formula	symmetry	system	theory	remark	calculated minimum direct energy gap [eV]
HfCu2CaS4	I222, orthorhombic	external pressure of 3 GPa	GGA-PBEsol	doubtful: the gap is so narrow that the bands may be crossed or inverted	0.659